Computed values

## Si₃H₈* dissociating to SiH₃SiH₂* + SiH₃* on Co/Si-terminated CoSi(100) carrying 0.6 preadsorbed iPr-dad per square nanometre, 1.56 nm² cell, iPr-dad: 1,4-diisopropyl-1,4-diazabutadiene
harmonic transition-state theory on optB88-vdW//rev-vdW-DF2 results
remark: the same calculation in rev-vdW-DF2 missed its lab check on clean surfaces' barriers
log10 of the backward rate constant in s⁻¹ (300 °C, per site at unit coverages): 5.7
log10 of the reaction probability per collision from the gas (300 °C, if the layer doesn't block it): 0.0

## In-Ga-O in the amorphous phase (In:Ga at. ratio 2:1), O atom (neighbours Ga at 1.88 Å (which has 4 O), In at 2.11 Å (3 O), In at 2.23 Å (6 O), In at 2.47 Å (6 O); 3.99 Å from the defect) at an O vacancy holding one H (charge 0; as H on metal; the missing O was bonded to 2 In and 2 Ga; nearest metals Ga at 1.9 Å, Ga at 2.1 Å, In at 2.2 Å, In at 2.6 Å and Ga at 3.4 Å)
HSE06 on r2SCAN geometries results
remark: not checked against measurements; a learned potential made the glass; the structure isn't a minimum in HSE06; it may ionize in a larger cell; this form is never the stable one in HSE06
isotropic ¹⁷O hyperfine coupling: -49.3 MHz
principal ¹⁷O hyperfine value (smallest in size): -39.9 MHz
principal ¹⁷O hyperfine value (middle in size): -40.1 MHz
principal ¹⁷O hyperfine value (largest in size): -67.9 MHz

## rock-salt AlN with 12.5% of the cations replaced by Ca and 4.17% of the N atoms removed for charge neutrality, fully relaxed, single Al₄₂Ca₆N₄₆ SQS
r2SCAN+rVV10 results
effective coordination number of Al: 5.4
mean bond length of Al: 2.024 Å
effective coordination number of Ca: 5.6
mean bond length of Ca: 2.277 Å
effective coordination number of N: 5.3
mean bond length of N: 2.034 Å

## 4H-SiC (P63mc), B on Si's site next to Ge on Si's site, 4H polytype, charge 0, spin 1/2, on the hexagonal site of Si and the hexagonal site of Si, about C1 symmetry, nucleus: Si with 4 C at 1.86 to 1.89 Å, 1.86 Å from the atom with the most spin, the higher in isotropic coupling's size of 2 such
HSE06 results
net spin on the atom (in its Voronoi cell): 0.007 electrons
net s spin on the atom (in its PAW sphere): -0.003 electrons
net p spin on the atom (in its PAW sphere): -0.007 electrons
net d spin on the atom (in its PAW sphere): 0.010 electrons

## (0001) surface of β-Si₃N₄ covered with NH₂ (6.0 nm⁻²) and NH (6.0 nm⁻²), reaction Si-N-H* + BCl3 → Si-N-BCl2* + HCl (next cycle's ligand exchange; following N-H* + SiCl4 → N-SiCl3* + HCl and then N-SiCl3* + NH3 → N-SiCl2(NH2)* + HCl and then N-SiCl2(NH2)* + NH3 → N-SiCl(NH2)2* + HCl and then N-SiCl(NH2)2* + NH3 → N-Si(NH2)3* + HCl; the grafted Si is bonded to one NH of the surface), 1.50 nm² supercell
r2SCAN+rVV10 results
remark: this method missed its lab check on barriers
activation barrier (from the adsorbed state): 0.96 eV
transition-state energy (relative to the separated reactants): -0.81 eV
reverse barrier (from the adsorbed products): 0.10 eV
overall barrier (largest rise from any state to a later one, desorption included): 1.16 eV

## metal-ferroelectric-metal stack of (001)-oriented Pca2_1 Hf₀.₅Zr₀.₅O₂ and Si-terminated CoSi₂(001) at zero bias, 8 cation planes thick, ordered alloy, fluorite-type CoSi2 strained to fit the film, abrupt single-domain model, polarization counted from cubic fluorite, with 1 O removed for each outermost cation at its top interface, at the bottom electrode
r2SCAN+rVV10 results
remark: this method missed its lab check; the electrode is strained by up to 5.1%; includes any change in the interface's bonding
effective screening length: -0.028 Å

## O-adsorbed InP(110) (θ = 24.5 O/nm², initially adsorbate-free surface), reaction H2O(g) → O(surface) + H2(g), 1.47 nm² surface cell
RPBE//r2SCAN+rVV10 results
remark: r2SCAN+rVV10 missed its lab check on metals; a rebuilt layer, which a real surface needn't reach
mean reaction energy (from zero up to this coverage): -0.12 eV

## aqueous conversion of [Zr(C4H4O4)(OH)2(H2O)2] (octahedral, singlet, ligand bound by 2 carboxyl O) to [Zr(C4H5O4)(OH)3(H2O)2] (octahedral, singlet, ligand bound by 1 carboxyl O, protonated at carboxyl O), balanced by liquid water; ligand, in any protonation state: succinate
ωB97M-V/SMD//B3LYP-D4 with 12 explicit outer waters and a learned potential's vibrations results
remark: not checked against measurements; unsure by about 10 kJ/mol
standard Gibbs energy change at 25 °C: 15.0 kJ/mol

## monoclinic ZrO2 (P21/c), Ti on Zr's site next to interstitial O, charge +1, spin 1/2, about C1 symmetry, nucleus: Zr with 8 O at 2.05 to 2.78 Å, 2.78 Å from the atom with the most spin
DD-PBE0 on HSE06 geometries results
remark: the isotropic part is numerically unsure by about 3 MHz; the isotropic part lacks core polarization
isotropic ⁹¹Zr hyperfine coupling a: -3.34 MHz

## Janus monolayer Sn₂SeTe of SnS type with Sn–Se in the top sublayer and Sn–Te in the bottom sublayer, diagonal polar variant, own equilibrium lattice constants
r²SCAN results
remark: not checked against measurements
energy relative to the polar form: 29.29 meV per 4-atom cell

## a Ge dangling bond (backed by two Ge and one O) near the interface of GeO2 on Ge(001), 0.9 Å into the Ge from interface 1, total charge 0, reaction: among the atoms of Ge-H + HCl, a step that breaks Ge-H and O-H and forms Ge-Cl and H-H
RPBE results
remark: one path at one site in one model; not checked against measurements
energy of the initial state relative to the neutral passivated site alone and HCl in the gas: 1.12 eV

## zincite (zinc(II) oxide), Na substitutional on Zn (Na_Zn)
DD-RSH-CAM results
displacement of the Na atom from the lattice site (charge +1): 0.08 Å

## wz-AlN:Zn,Ti with 16.7% Zn and 16.7% Ti as percentages of all cation sites, (0001) film, equibiaxial strain +2%, one SQS realization (Al₃₂Zn₈Ti₈N₄₈), lowest unconstrained path found for polarization switching in 48 f.u.
HSE06 on r2SCAN+rVV10 geometries results
remark: not checked against measurements
switching barrier: 69.6 meV per formula unit

## (336̄1) twin in WC-type WC
PBEsol+SOC + Landauer transport results
remark: the same calculation in r2SCAN missed its lab check on pure metals' clean boundaries
specific resistance: 9.98 fΩ m²
mean electron reflection probability: 73.2 %
Landauer conductance per area: 0.07331 ×10¹⁵ S/m²

## SiO₂ (amorphous, ordinary density, from bond switching), reaction Si-O + HBr → Si-Br + H-O of one molecule with one Si-O bond, unreacted host alone, at one 1.62 Å bond selected for a low saddle-point energy, between the attacked Si (bonded to 4 O) and the leaving O (bonded to 2 Si, bond angle 122°)
r2SCAN+rVV10 results
remark: the glass is a bond-switching model
Bader charge of the attacked Si: 3.26 e
Bader charge of the leaving O: -1.61 e

## a-SnO₂, reaction Sn-O + H2 → Sn-H + H-O of one molecule with one Sn-O bond, one scissile bond of 2.05 Å selected for a low-lying transition state, with 5 O around the target Sn and 3 Sn around the leaving O, whose other bonds are at 102° and 131° to it
PBE0-D3(BJ) on r2SCAN+rVV10 geometries results
remark: a learned potential made the glass; reducing the cations instead may be far more favourable; the H passes by way of another atom; the attacked bond doesn't fully break
calculated gap of the cell at Γ (at the transition state): 3.32 eV